First-principles data

## WReTe4 (space group P-6m2)
rev-vdW-DF2 results
density: 9.485 g/cm³
mean distance to the nearest neighbour: 2.720 Å
lattice constant a: 3.600 Å
lattice constant c: 13.74 Å
mean distance from the W site to its 6 nearest neighbours: 2.748 Å

## Sr2MgReS6 (space group Fm-3m), input structure in space group I4/mmm
PBE results
density: 4.299 g/cm³
mean distance to the nearest neighbour: 2.574 Å
lattice constant a: 9.630 Å
shortest distance from Re to another atom: 2.352 Å

## HfTiO4 (space group Cmmm)
PBEsol results
density: 7.014 g/cm³
mean distance to the nearest neighbour: 1.986 Å
lattice constant a: 6.641 Å
lattice constant b: 6.687 Å
lattice constant c: 3.096 Å
mean distance from the Hf site to its 6 nearest neighbours: 2.073 Å
expt.: HfTiO4 (Pbcn): density 7.21 g/cm³

## SrMg2In (space group P4/mmm)
PBEsol results
density: 3.675 g/cm³
mean distance to the nearest neighbour: 3.192 Å
lattice constant a: 3.908 Å
lattice constant c: 7.429 Å
mean distance from the In site to its 8 nearest neighbours: 3.154 Å

## TiTaC2 (space group Imma)
PBEsol results
density: 10.01 g/cm³
mean distance to the nearest neighbour: 2.182 Å
lattice constant a: 6.192 Å
lattice constant b: 8.765 Å
lattice constant c: 6.184 Å

## InB2N3 (space group Cmcm), under an applied pressure of 4 GPa
rev-vdW-DF2 results
density: 4.731 g/cm³
mean distance to the nearest neighbour: 1.524 Å
mean distance from the In site to its 3 nearest neighbours: 2.004 Å

## In2Al2As3P (space group P1)
r2SCAN results
density: 4.509 g/cm³
mean distance to the nearest neighbour: 2.473 Å
lattice constant a: 7.148 Å
lattice constant b: 7.149 Å
lattice constant c: 8.249 Å

## IrCu (space group Cmmm)
PBE results
density: 15.47 g/cm³
mean distance to the nearest neighbour: 2.601 Å
lattice constant a: 2.688 Å
lattice constant b: 4.585 Å
lattice constant c: 4.454 Å
mean distance from the Ir site to its 10 nearest neighbours: 2.641 Å

## CuScO2 (space group P-6m2)
PBE results
density: 4.671 g/cm³
mean distance to the nearest neighbour: 2.120 Å
lattice constant a: 3.672 Å
lattice constant c: 4.277 Å
mean distance from the Sc site to its 4 nearest neighbours: 2.125 Å

## Pb3HfSn2S9 (space group Cmmm)
r2SCAN results
density: 5.829 g/cm³
mean distance to the nearest neighbour: 2.580 Å
lattice constant a: 6.971 Å
lattice constant b: 22.10 Å
lattice constant c: 4.903 Å
mean distance from the Sn site to its 6 nearest neighbours: 2.536 Å

## Hg4SSe3 (space group Cm)
LDA results
density: 8.187 g/cm³
mean distance to the nearest neighbour: 2.578 Å
lattice constant a: 15.72 Å
lattice constant b: 4.252 Å
lattice constant c: 7.355 Å
β of the conventional cell: 117.9 °

## Sn2HfGeAs4 (space group Cm)
PBE results
density: 5.447 g/cm³
mean distance to the nearest neighbour: 2.537 Å
lattice constant a: 11.50 Å
lattice constant b: 7.386 Å
lattice constant c: 6.702 Å
β of the conventional cell: 122.4 °

## CO2 (space group P6422)
LDA results
density: 3.093 g/cm³
mean distance to the nearest neighbour: 1.376 Å
lattice constant a: 4.213 Å
lattice constant c: 4.611 Å
shortest distance from C to another atom: 1.376 Å
expt.: CO2 (solid, Pa-3): density 1.594 g/cm³ (173 K)

## Ge2ZrSnO6 (space group Fm-3m)
PBEsol results
density: 5.646 g/cm³
mean distance to the nearest neighbour: 2.183 Å
lattice constant a: 8.097 Å
mean distance from the Ge site to its 12 nearest neighbours: 2.863 Å

## SrBaTi2O6 (space group P4/mmm)
PBE results
density: 5.462 g/cm³
mean distance to the nearest neighbour: 2.146 Å
lattice constant a: 3.987 Å
lattice constant c: 7.970 Å
mean distance from the Ti site to its 6 nearest neighbours: 1.993 Å

## Na2Cd3Te4 (space group P-43m)
LDA results
density: 5.182 g/cm³
mean distance to the nearest neighbour: 2.846 Å
lattice constant a: 6.591 Å
mean distance from the Cd site to its 4 nearest neighbours: 2.849 Å